First-principles data

Nb₂B₃ (space group Cmcm) by HSE06 → D(E) averaged from about 0.4 eV below to about 0.4 eV above EF 0.235 states/eV per atom
AuAgIn₄ (space group P4/mmm), substitutional Li impurity at the Ag site, 1 of 4 replaced by r2SCAN → D(E) averaged from about 0.4 eV below to about 0.4 eV above EF 0.326 states/eV per atom